Boltzmann equation in r2SCAN+U gives Cu3MoO6 (space group P1) a share of the lattice thermal conductivity that is tunnelling between modes in r2SCAN+U at 300 K of 19 % and a mean width of the phonons, as a share of their frequency, in r2SCAN+U at 300 K of 4.5 %.
Boltzmann equation in r2SCAN+U gives GdTiO3 (space group Pnma) a share of the lattice thermal conductivity that is tunnelling between modes in r2SCAN+U at 300 K of 7 % and a mean width of the phonons, as a share of their frequency, in r2SCAN+U at 300 K of 1.9 %.